DFT (r2SCAN) run on Al2O3 (R-3c), corundum-type structure, in shear on (01-12) along [01-1-1], other stresses relaxed finished: true stress in shear at 21% strain = 35.3 GPa, true stress in shear at 24.5% strain = 38.9 GPa, true stress in shear at 28% strain = 37.5 GPa
RPBE//r²SCAN+rVV10 run on α-cristobalite SiO2(101) with 4.9 single silanols per nm², reaction O-Hf(NEtMe)3* + H → O-Hf(NEtMe)2(NMeCHMe)* + H2 (hydrogen abstraction by a radical; following O-H* + Hf(NEtMe)4 → O-Hf(NEtMe)3* + HNEtMe; the grafted Hf is bonded to one O and one OH of the surface), 1.63 nm² cell (remark: not checked against measurements) finished: adsorption energy of the reactant before it reacts (negative values mean binding) = 0.00 eV, energy change on going from the separated reactants to the separated products = -0.75 eV, E(separated products, best site found) − E(separated reactants) = -0.86 eV, energy of the adsorbed products relative to the separated reactants, before desorption = -0.73 eV, desorption energy of the gaseous product = -0.02 eV
r²SCAN ΔSCF run on amorphous In-Ga-Zn oxide (In:Ga:Zn = 4:1:1), O atom (neighbours Ga at 1.92 Å (which has 6 O), Zn at 1.95 Å (4 O), In at 2.04 Å (6 O); 3.36 Å from the defect) at an O vacancy holding two H (charge 0; as two H on metals; the missing O was bonded to 3 In and 1 Zn; nearest metals In at 2.1 Å, In at 2.1 Å, In at 2.1 Å, In at 3.3 Å and In at 3.8 Å) (remark: not checked against measurements; a learned potential made the glass; includes a lasting rearrangement of the glass) finished: O 1s binding energy relative to the average for oxygen in the defect-free film = -0.20 eV
r²SCAN+rVV10 run on Ag_4 on H-terminated Si(100)-(2×1), one H per dimer atom, no reaction with the surface (remark: this method missed its lab check; rests on an intact structure that is metastable against reacting with the surface; the flat form isn't level) finished: energy of the heaped or upright form less the flat-lying form = 0.14 eV
HSE06-D3//r²SCAN+rVV10 run on Si(OEt)4 adsorbed on fluorinated monoclinic HfO2(001), with 7.6 bridging F per nm², coverage 0.95 per nm², reacted: split into SiC6H15O3 (on Hf and O) and C2H5O (on Hf), 1 Si-O bond opened (remark: not checked against measurements; one of several forms of this termination; the surface is metastable, as it has a lower form; other products may be lower) finished: reactive adsorption energy E_ads vs. gas-phase adsorbate (more negative = stronger binding) = -2.57 eV
HISS run on As DB [one Al, one Ga, one In back-bonded] near the Al₂O₃/As-terminated In₀.₅Ga₀.₅As(001) interface, 1.0 Å into the In0.5Ga0.5As from interface 2, the lower As-terminated (001) face of In0.5Ga0.5As against Al2O3, total charge 0, reaction: As-H + HF → As-F + H2 (remark: one path at one site in one model; an end point may not be fully relaxed; the path dips below its start; not checked against measurements) finished: ΔE = E_final − E_initial = 0.97 eV
PBEsol on HSE06 geometries run on cubic diamond (carbon), point defect Cl_C, charge -1, spin 1, about C2v symmetry, nucleus: C with 3 C at 1.48 to 1.49 Å and 1 Cl at 2.08 Å, with the most spin, mean of 2 alike finished: ¹³C isotropic hyperfine parameter a_iso = 68.7 MHz, dipolar ¹³C hyperfine coupling constant T (A∥ = a_iso + 2T) = 28.8 MHz, local spin population from Voronoi analysis = 0.474 electrons
r²SCAN+rVV10//rev-vdW-DF2 run on Ni(111) with adsorbed CH₃C(O)O (remark: the same calculation in rev-vdW-DF2 missed its lab check) finished: formation energy relative to CH₄(g), H₂O(g) and H₂(g) = 1.36 eV
transition-state theory on optB88-vdW//r²SCAN+rVV10 run on hydroxylated monoclinic ZrO2(-111), with 4.5 bridging OH per nm², bis(cyclopentadienyl)dihydridomolybdenum adsorbed, 1.33 nm² cell (remark: not checked against measurements; includes a rearrangement of the surface) finished: activation energy of non-dissociative desorption at 250 °C (Arrhenius) = 0.95 eV, log10 of the molecular desorption rate constant in s⁻¹ at 150 °C = 5.9, log10 of the molecular desorption rate constant in s⁻¹ at 250 °C = 8.1, log10 of the molecular desorption rate constant in s⁻¹ at 350 °C = 9.6, log10 of the molecular desorption rate constant in s⁻¹ at 450 °C = 10.6
DFT (r2SCAN) run on amorphous InGaZnO4, O atom (neighbours Zn at 2.02 Å (which has 3 O), Zn at 2.03 Å (4 O), In at 2.16 Å (6 O), In at 2.17 Å (6 O); 2.52 Å from the defect) at an O vacancy (charge 0; the missing O was bonded to 1 Ga and 2 Zn; nearest metals Ga at 1.5 Å, Zn at 1.5 Å, Zn at 2.2 Å, Ga at 3.2 Å and Ga at 3.6 Å) (remark: such values missed their lab check; a learned potential made the glass) finished: ¹⁷O QCC (C_Q) = -2.79 MHz, ηQ = 0.69
ωB97M-V with measured sublimation enthalpies run on the reaction RuH2(PF3)4(g) + 1/2 O2(g) → Ru(s) + 4 PF3(g) + H2O(g) (remark: this method missed its lab check) finished: heat of reaction at 298 K (ΔH) = -0.58 eV
r²SCAN+rVV10//rev-vdW-DF2 run on an adlayer of C2H5 on W(110), 1.14 nm² cell finished: ΔEf per adsorbate at 8.8 nm^-2 vs. CH₄(g) and H₂(g), mean = 1.32 eV
ωB97X-D3(BJ) run on reactant complex of the gas-phase protolysis WH2Cp2 + HCl → WH2CpCl + CpH, multiplicity: singlet finished: H-C bond distance (bond that forms during the reaction) = 2.74 Å, Mayer bond order (MBO) of the H–C bond created during the reaction = 0.00
r²SCAN+rVV10 run on bare Mo(110) slab, reaction Mo(CO)6 → Mo(CO)5* + CO* at a full inhibitor layer of 2,2,6,6-tetramethyl-3,5-heptanedione (enol) (bound by Hthd → C11H19O2* + ½ H2; 1.3 per nm²), 1.54 nm² periodic slab model (remark: not checked against measurements) finished: ΔEr for forming the adsorbed products from the non-interacting reactants = -4.76 eV
transition-state theory with Eckart tunneling on ωB97M-V//ωB97X-D3(BJ) run on gas-phase silylation Pt(acac)2 + SiH4 → Pt(SiH3)(acac) + Hacac, Hacac: acetylacetone (enol), acac: acetylacetonate (remark: not checked against measurements; a far lower saddle may exist) finished: log₁₀ of the rate coefficient in cm³ molecule⁻¹ s⁻¹ at 100 °C in the high-pressure limit = -27.6, log₁₀ of the rate coefficient in cm³ molecule⁻¹ s⁻¹ at 200 °C in the high-pressure limit = -24.3, log₁₀ of the rate coefficient in cm³ molecule⁻¹ s⁻¹ at 300 °C in the high-pressure limit = -22.1, log₁₀ of the rate coefficient in cm³ molecule⁻¹ s⁻¹ at 400 °C in the high-pressure limit = -20.5
rev-vdW-DF2 run on HMe-amd adsorbed on Si-terminated NiSi2(111), HMe-amd: N,N'-dimethylacetamidine (remark: this method missed its lab check on binding energies) finished: harmonic Gibbs free energy of adsorption at 10 Pa and 200 °C = -0.03 eV, harmonic Gibbs free energy of adsorption at 10 Pa and 300 °C = 0.25 eV, harmonic Gibbs free energy of adsorption at 10 Pa and 400 °C = 0.52 eV
r²SCAN+rVV10 run on clean InP(110), reaction AsH2C(CH3)3(g) → AsHC(CH3)3* + H* (dissociative adsorption; AsHC(CH3)3 goes to the In atom and H to the P atom) at two top atoms that surface each other across a trough (bare In and bare P), 1.47 nm² cell (remark: not checked against measurements) finished: ΔE_ads of the pre-reaction complex (negative when bound) = -1.01 eV, E(product) − E(separated reactants) = -0.84 eV
CCSD(T)//ωB97X-D3(BJ) run on gaseous AlMe3(PH3), name: trimethyl(phosphine)aluminium (remark: not checked against measurements; the ion is at best metastable) finished: anion VDE = 1.11 eV
r²SCAN+rVV10 run on amorphous Si₂N₂O slab bearing NH₂ (1.7 nm⁻²), OH (3.4 nm⁻²) and NH (3.4 nm⁻²), reaction N-H* + SiMe3(NMe2) → N-SiMe3* + HNMe2 (SiMe3(NMe2) = (dimethylamino)trimethylsilane), 1.18 nm² periodic slab model (remark: not checked against measurements; its edge-sharing tetrahedra may be unusually reactive; one patch of a glass that a learned potential made; the slab has a lower form) finished: ΔEr for forming the adsorbed products from the non-interacting reactants = -0.78 eV, ΔEr for non-interacting reactants going to non-interacting products = -0.44 eV, desorption energy of the gaseous by-product = 0.34 eV
transition-state theory with Eckart tunneling on PW6B95-D3(BJ)//ωB97X-D3(BJ) run on gas-phase reaction Hf(N(CH3)2)4 + cyclo[NHSiH2NHSiH2] → Hf(cyclo[NSiH2NHSiH2])(N(CH3)2)3 + HN(CH3)2, second reactant: a molecular model of a silazane ring of two Si; surface modeled: silicon nitride (remark: not checked against measurements; a structure keeps a stray imaginary mode; overstated, as the saddle lies below the reactants) finished: log₁₀ of the rate coefficient in cm³ molecule⁻¹ s⁻¹ at 100 °C in the high-pressure limit = -15.6, log₁₀ of the rate coefficient in cm³ molecule⁻¹ s⁻¹ at 200 °C in the high-pressure limit = -15.6, log₁₀ of the rate coefficient in cm³ molecule⁻¹ s⁻¹ at 300 °C in the high-pressure limit = -15.5, log₁₀ of the rate coefficient in cm³ molecule⁻¹ s⁻¹ at 400 °C in the high-pressure limit = -15.5
r²SCAN + a Boltzmann size-effect model run on orthorhombic Pt₂MgCa₂ (Immm), single-crystalline, (100) top surface, in-plane current with I ⟂ [010], specularity parameter p = 0 at all surfaces (remark: not checked against measurements; its bulk resistivity comes from a calculation that missed its lab check) finished: electrical resistivity as a 5 nm thin film at 295 K = 22.1 μΩ cm, electrical resistivity as a 10 nm thin film at 295 K = 17.9 μΩ cm, electrical resistivity as a 20 nm thin film at 295 K = 15.3 μΩ cm
hybrid DFT (HSE06) run on wurtzite AlN (P63mc), interstitial Sb, in the lowest form on its migration path (remark: depends on the cell's size; a rival form or path lies close; not checked against measurements) finished: lowest principal elastic dipole moment at charge -1 and EF = Ev (positive sign: defect expands the lattice) = 31.5 eV, middle eigenvalue of the elastic dipole tensor, charge state -1, EF at the valence band maximum (positive for lattice expansion) = 38.5 eV, P1 in the -1 charge state for EF = Ev (elastic dipole principal values ordered P1 ≥ P2 ≥ P3, positive for dilatation of the crystal) = 45.9 eV
DFT-LDA run on TiO₂ in the rutile structure with Sr on 1 of the Ti sites and H on 2 of the interstitial sites in 16 formula units, space group P1, lowest-energy configuration sampled, fully relaxed at zero pressure, a ≤ b in the parent rutile frame (remark: the same calculation in PBEsol on the r2SCAN+rVV10 structure missed its lab check; the rutile cell can't hold a distortion that may lower it) finished: optical dielectric constant along the a axis = 6.76, optical dielectric constant along the b axis = 6.80, electronic (ion-clamped) permittivity along c = 7.74
B2GP-PLYP-D3(BJ)//ωB97X-D3(BJ) run on reaction C₂H₅Br(g) → CH₂Br(g) + CH₃(g), parent molecule: bromoethane (remark: not checked against measurements) finished: 0 K bond dissociation energy = 3.74 eV
PBE0-D3(BJ)//ωB97X-D3(BJ) run on reaction CuCl(NH₃)(g) → CuCl(g) + NH₃(g) (remark: not checked against measurements) finished: 0 K bond dissociation energy = 1.78 eV
r²SCAN+rVV10 on rescaled rev-vdW-DF2 geometries run on outward H diffusion at Al-terminated θ-CuAl₂(001), subsurface (up to 2.15 Å deep) → surface, most stable site of each, for the weakest-bound H at 9.6 atoms/nm² (7/cell), others still adsorbed (remark: not checked against measurements; the saddle leads to a state with another adatom moved) finished: Ea (overall, without ZPE) = 0.48 eV
rev-vdW-DF2 run on surface reaction CH₄(a) → CH₃(a) + H(a) on Rh(111) at a pre-existing CH₃ coverage of 7.9 nm⁻², periodic surface cell of 1.01 square nanometres (remark: this method missed its lab check on clean surfaces' barriers; the layer rearranges into a higher form than its reference, and a lower one may exist; the barrier may be too high, as the path starts above the reactants' lowest state; the search may have missed a lower arrangement of the layer) finished: reverse activation energy relative to the separately adsorbed products = 0.34 eV
HSE06 on r²SCAN geometries run on amorphous Ga₂O₃, Ga atom (bonded to 4 O; 3.43 Å from the defect) at an O vacancy (charge +2; the missing O was bonded to 3 Ga; nearest metals Ga at 2.2 Å, Ga at 2.4 Å, Ga at 2.7 Å, Ga at 3.4 Å and Ga at 3.5 Å) (remark: such values missed their lab check; a learned potential made the glass) finished: ⁷¹Ga QCC (C_Q) = 22.2 MHz
optB88-vdW//rev-vdW-DF2 run on HMe-amd adsorbed on Ir(111), HMe-amd: N,N'-dimethylacetamidine (remark: the same calculation in rev-vdW-DF2 missed its lab check) finished: Ead (negative = bound) = -2.17 eV, formation energy relative to CH₄(g), NH₃(g) and H₂(g) = 2.32 eV
B2GP-PLYP-D3(BJ)//ωB97X-D3(BJ) run on gas-phase ion-pair formation e⁻ + ZrCl(NMe2)2 → ZrCl(NMe2)⁺ + NMe2⁻ + e⁻ (remark: not checked against measurements) finished: thermochemical threshold at 0 K = 9.79 eV
scalar-relativistic MP2 run on free pair of neutral carbon and bromine atoms, lowest-lying state found, central collision (b = 0), energy in the centre-of-mass frame (remark: not checked against measurements) finished: turning-point distance for a collision energy of 1 eV = 1.373 Å, turning-point distance for a collision energy of 3 eV = 1.319 Å, turning-point distance for a collision energy of 10 eV = 1.200 Å, turning-point distance for a collision energy of 30 eV = 1.035 Å, turning-point distance for a collision energy of 100 eV = 0.807 Å, turning-point distance for a collision energy of 300 eV = 0.578 Å
r²SCAN+rVV10 with PBEsol's Born charges and ε∞ run on CaTiO₃ perovskite, (111) film clamped to the lattice of SrRuO3, space group Pc, pseudocubic axes a ≤ b ≤ c, single domain at 0 K and fixed strain (remark: this method missed its lab check; the field probably drives it into or near another form; the cell is polar, so this may be a frozen ferroelectric's response; r2SCAN+rVV10 missed a lab check of how strain shifts anatase's soft mode; r2SCAN+rVV10 overestimates undoped CaTiO3's permittivity) finished: out-of-plane induced polarization at 1 MV/cm (softer sense) = 27.71 μC cm⁻², dielectric energy storage density under 1 MV/cm perpendicular to the film for the softer field sign = 16.75 J/cm³